Computed values

compound  system  functional  result
tetragonal double perovskite Sr2CaWO6  electron carriers  r2SCAN + SOC  highest power factor normalised by the relaxation time at 300 K 14 ×10¹⁰ W/(m K² s); highest power factor normalised by the relaxation time at 600 K 37 ×10¹⁰ W/(m K² s); highest power factor normalised by the relaxation time at 900 K 50 ×10¹⁰ W/(m K² s)
luzonite (Cu3AsS4)  -  HSE06 + SOC  undoped conductivity σ divided by scattering time τ at 600 K 0.0076 ×10¹⁸ per Ω m s; undoped conductivity σ divided by scattering time τ at 900 K 0.15 ×10¹⁸ per Ω m s